Computed values

Within r2SCAN meta-GGA, CsBH4 (P42/nmc) is found to have a VB1–VB2 splitting of 0.00 eV.
Within r²SCAN+rVV10, C$_{10}$H$_{14}$O$_3$Se (P$\bar{1}$, No. 2) is found to have a VB1–VB2 splitting of 0.15 eV.